DFT results

Crystal, Symmetry, Functional, Calculated minimum direct energy gap less the fundamental gap with the dielectric-dependent range-separated hybrid DD-RSH-CAM [eV]
perovskite MgGeO3, Pnma, DD-RSH-CAM with spin-orbit coupling, 0.00